Task: estimate the rev-vdW-DF2 result for CH₂C(O)CHC(CH₂)O* → CH₂C(O)CHC(CH)O* + H* on Al/Ru-terminated RuAl(110) (remark: this method missed its lab check).
Answer: activation barrier relative to the adsorbed reactant 0.29 eV

Q: What does r2SCAN + transition-state theory with a kT/h prefactor give for a regular O atom near the interface of nitrided SiO2 on the polar faces of 4H-SiC (1.5 Å into the amorphous SiO2 from interface 2, the C face, (000-1), of 4H-SiC against nitrided SiO2, total charge +1, reaction: H in a bond of the channel → H on the interface's O) (remark: one path at one site in one model; not checked against measurements)?
A: The base-10 logarithm of the zero-point-corrected forward rate in s⁻¹ at 125 °C is 7.6, the base-10 logarithm of the zero-point-corrected forward rate in s⁻¹ at 400 °C is 10.0, the log10 kr (s⁻¹, ZPE-corrected, T = 125 °C) is -5.9 and the log10 kr (s⁻¹, ZPE-corrected, T = 400 °C) is 2.0.

Task: estimate the r2SCAN + one-dimensional multiphonon theory with HSE06 coupling result for Ti-site Cu (Cu_{Ti}) in anatase (titanium(IV) oxide) (spin magnetic moments of 3 and 2 μB in charge states 0 and -1, respectively) (remark: the same atoms are lower as another defect; the host also self-traps holes; from an extrapolated curve; such values missed their lab check badly, and real capture can be far faster).
Answer: direct multiphonon hole capture cross-section at room temperature, charge state -1 5.7e-16 cm²

Q: What does r2SCAN+rVV10 give for the band of the antisymmetric deformation of CH3 bonded to Si (6 modes per cell) at the reacting site after the step S-H* + SiMe3(NMe2) → S-SiMe3* + HNMe2 on Ge(100)-(2×1) surface made up of H–Ge–Ge–SH dimers with all SH groups on one side of the row (cell area 1.3 nm²) (remark: not checked against measurements; the product may have lower forms)?
A: The out-of-plane IR intensity per cell is 7.7 km/mol.

Task: estimate the r2SCAN+rVV10 result for the ligand transfer F* + HCOOH → HCOO* + HF, which hands HCOO to a top In atom (originally bonded to 6 F) on (011̄2) InF₃ (1.17 nm² surface cell) (remark: this method missed its lab check on barriers; a lower path may exist; the barrier may be largely the molecule's release from another site; the product has a lower form).
Answer: maximum energy climb along the path through desorption, from any state to a later one 1.25 eV

Q: What does r2SCAN+rVV10 give for tetragonal (P42/nmc) Hf₀.₅Zr₀.₅O₂ co-doped with 9.38 at.% Ga and 9.38 at.% P (cation basis) (stress-free, Hf₁₃Zr₁₃Ga₃P₃O₆₄ SQS supercell, one configuration) (remark: not checked against measurements; the tetragonal cell is distorted, and is tetragonal only on average)?
A: The short lattice constant of the pseudocubic cell is 5.043 angstrom, the intermediate pseudocubic lattice parameter is 5.049 angstrom and the longest cell edge in the pseudocubic setting is 5.178 angstrom.

Q: What does PBEsol give for (Nb, N) co-substituted perovskite SrZrO₃ (1 Nb on Zr sites and 1 N on O sites per 8 formula units) (zero-stress geometry in P1, lowest-energy atomic arrangement found, axes chosen so that apc ≤ bpc ≤ cpc) (remark: not checked against measurements; includes local shifts around the defects)?
A: The average polar displacement of Zr along a is 0.003 angstrom, the polar displacement parallel to b averaged over zirconium sites is 0.003 angstrom and the mean Zr polar displacement ⟨uc⟩ is 0.017 angstrom.

Task: estimate the r2SCAN result for an O atom (bonded to 1 In and 2 Ga; 3.42 Å from the defect) at an O vacancy (charge +2; the missing O was bonded to 1 In and 2 Ga; nearest metals Ga at 2.2 Å, Ga at 2.3 Å, In at 2.5 Å, Ga at 2.8 Å and Ga at 3.6 Å) in amorphous In-Ga oxide (In:Ga = 1:1) (remark: such values missed their lab check; a learned potential made the glass).
Answer: ¹⁷O C_Q 5.82 MHz and electric field gradient asymmetry parameter 0.17

Q: What does G0W0@ωB97X-D3(BJ)//ωB97X-D3(BJ) give for gaseous VCl3(OSiMe3) (name: trichloro(trimethylsiloxo)vanadium) (remark: not checked against measurements)?
A: The vertical ionization energy from occupied level 7 (counted from the HOMO, degenerate levels as one) is 12.6 eV, the vertical ionization energy from occupied level 8 (counted from the HOMO, degenerate levels as one) is 12.9 eV, the vertical ionization energy from occupied level 9 (counted from the HOMO, degenerate levels as one) is 12.9 eV, the vertical ionization energy from occupied level 10 (counted from the HOMO, degenerate levels as one) is 13.4 eV, the vertical ionization energy from occupied level 11 (counted from the HOMO, degenerate levels as one) is 13.6 eV and the vertical ionization energy from occupied level 12 (counted from the HOMO, degenerate levels as one) is 13.7 eV.

Task: estimate the RPBE//r2SCAN+rVV10 result for the removal of one surface atom as CH4(g) on diamond(111), with one H on each top C atom, after adsorbing 13.7 H per nm² (0.88 nm² surface cell) (remark: not checked against measurements; a rebuilt layer, which a real surface needn't reach; an upper bound).
Answer: removal energy at the easiest site found, with any ligands taken from the surface 3.03 eV

Q: What does RPBE on rescaled PBEsol geometries give for the palladium impurity atom on the (111) facet of cubic copper (Cu) [#225] (unreconstructed stepped (332) slab, type-B close-packed step edge with a triangular microfacet, terraces 11.7 Å across, 7.6 Å of step per Pd atom) (remark: the same calculation in r2SCAN+rVV10 missed its lab check; the binding is too near zero to tell its sign)?
A: The energy gain on moving from the preferred terrace site to the preferred step site (positive if more stable at the step) is -0.02 eV, the change in step line energy upon Pd segregation from the terrace to the step edge is 3 meV/Å, the base-10 logarithm of the occupation of the most favourable step site relative to the most favourable terrace site (dilute Boltzmann approximation, 25 °C) is -0.4, the base-10 logarithm of the occupation of the most favourable step site relative to the most favourable terrace site (dilute Boltzmann approximation, 200 °C) is -0.3 and the base-10 logarithm of the occupation of the most favourable step site relative to the most favourable terrace site (dilute Boltzmann approximation, 400 °C) is -0.2.

Q: What does r2SCAN give for an O atom (bonded to 2 In, 1 Ga and 1 Zn; 2.68 Å from the defect) at an O vacancy (charge 0; the missing O was bonded to 3 In and 1 Ga; nearest metals In at 1.5 Å, Ga at 1.8 Å, In at 2.3 Å, In at 2.4 Å and Zn at 3.0 Å) in amorphous mixed oxide of indium, gallium and zinc in the atomic proportions 3:1:2 (remark: not checked against measurements; a learned potential made the glass; it may ionize in a larger cell; with the core hole its sign may differ)?
A: The initial-state O 1s core-level binding energy shift relative to the O average in the defect-free film is -0.08 eV and the defect-induced initial-state shift in the O 1s binding energy of the same atom is 0.37 eV.